[DFT-HSE06] MoAl2As2S2 (R3m): calculated direct band gap = 1.29 eV
[DFT-HSE06] ordered GeAs0.5P0.5 (R3m): calculated direct band gap = 1.82 eV, crystallographic density Dx = 4.11 g cm⁻³, decomposition energy ΔEd (compound minus competing phases) = 26 meV/atom
[r2SCAN+D4] HgSe (C2/c): calculated direct band gap = 1.25 eV; vs experiment: HgSe (F-43m): band gap = 0.0 eV (zero-gap material)
[DFT-HSE06] ZnRh2Se4 (Fd-3m): calculated direct band gap = 1.50 eV
[DFT-HSE06] WO3 (P63/m): calculated direct band gap = 4.99 eV, crystallographic density Dx = 6.18 g cm⁻³, decomposition energy ΔEd (compound minus competing phases) = 126 meV/atom; vs experiment: WO3 (P21/c): smallest direct gap = 3.5 eV (direct optical gap, photoelectrochemical), density = 7.16 g/cm³ (crystalline, approximate)
[DFT-HSE06] La3Ti2Ge4N11 (P4bm): calculated direct band gap = 3.72 eV, calculated E_gap with SO coupling = 3.65 eV, crystallographic density Dx = 5.38 g cm⁻³, decomposition energy ΔEd (compound minus competing phases) = 20 meV/atom
[DFT-r2SCAN] ordered Ga0.5Al0.5N (Pna2_1): calculated direct band gap = 3.59 eV
[DFT-HSE06] CaYTa2O3N3 (R3): calculated direct band gap = 3.26 eV, calculated E_gap with SO coupling = 3.01 eV, crystallographic density Dx = 7.72 g cm⁻³, decomposition energy ΔEd (compound minus competing phases) = 54 meV/atom
[DFT-HSE06] ordered Ga0.75Al0.25P (P-43m): calculated direct band gap = 2.33 eV, calculated E_gap with SO coupling = 2.27 eV, crystallographic density Dx = 3.66 g cm⁻³, decomposition energy ΔEd (compound minus competing phases) = 4 meV/atom
[r2SCAN+U] Bi3Mn4InO14 (R32): calculated direct band gap = 1.39 eV
[DFT-HSE06] Cd2GeTe4 (I-4): calculated direct band gap = 1.29 eV
[HSE06+D3] ordered In0.5Ga0.5Te (R3m): calculated direct band gap = 0.87 eV, crystallographic density Dx = 5.86 g cm⁻³, decomposition energy ΔEd (compound minus competing phases) = 25 meV/atom
[DFT-HSE06] RhGeTe (Pbca): calculated direct band gap = 0.81 eV
[DFT-HSE06] stannite Ag2ZnSiSe4 (I-42m): calculated direct band gap = 1.48 eV
[DFT-HSE06] TcBr3 (Pmmn): calculated direct band gap = 1.53 eV, calculated E_gap with SO coupling = 1.51 eV
[DFT-HSE06] Lu6WO12 (R-3): calculated direct band gap = 4.59 eV, calculated E_gap with SO coupling = 4.40 eV, crystallographic density Dx = 9.68 g cm⁻³, decomposition energy ΔEd (compound minus competing phases) = -8 meV/atom